DFT results

- ZrNi2In3 (space group P6/mmm): LDA volume 17.5 Å³ per atom
- carbon diselenide (space group R-3c), 1 GPa: HSE06+D3 onset energy of strong light absorption (abs. coeff. 10/μm) 3.170 eV, reflectance at 589 nm 18.64 %, index of refraction at 589 nm 2.520, k (589 nm) 0.000, index of refraction at 193 nm 1.393, k (193 nm) 0.193
- CdPd5Zn2 (space group I4/mmm): r²SCAN volume 15.1 Å³ per atom
- MgSn2Cl6 (space group C2/m): rVV10 compression modulus 22 GPa
- Rb2PbSe2 (space group Ibam), keeping the Rb2PbTe2 lattice: AK13 (remark: doubtful) harmonic average of the effective mass of holes over crystal directions 6.332 m0
- MnWCo3 (space group Cc), keeping the TaWCo3 lattice: HISS net spin moment 1.65 μB per atom
- Ca2Au2AsSb (space group P3m1), +2% biaxial strain in the (0001) plane: LDA density of electronic states g(E) within roughly 0.2 eV on either side of the Fermi level 0.097 states/eV per atom
- RbSc2TlSe4 (space group P-6m2): rSCAN volume 26.8 Å³ per atom
- B2 NiMn: LDA net spin moment 2.10 μB per atom
- Pb3Si3N8 (space group P-6), ε_biax = +0.8% in the (0001) plane: HSE06 cell parameter a 8.411 Å, unit cell dimension c 3.182 Å, crystal density 6.966 g cm⁻³, mean nearest-neighbour (NN) spacing 1.844 Å, shortest Pb–neighbor distance in the first coordination shell 2.072 Å, longest Pb bond length in the first coordination shell 2.197 Å
- Li2Ga3AlIn2 (space group Immm): GGA-PBEsol E_form -0.11 eV/atom
- CrTl (space group Fd-3m): mBEEF net spin moment 0.00 μB per atom
- ScZn3AlO6 (space group R3m), ε_biax = -1.5% in the (11-20) plane: GGA-PBEsol strain energy 4.504 meV/atom, average in-plane stress (tensile positive) -3.855 GPa
- Cd2SnZn2Te5 (space group P1), Cm order with 37% unlike pairs: r²SCAN (remark: doubtful) volume 33.7 Å³ per atom
- BaZnIn (space group P-6m2): GGA-PBEsol E_form -0.31 eV/atom
- Hf5IrIn4 (space group P4/mmm): PET-OMat-S (machine-learned potential) compression modulus 107 GPa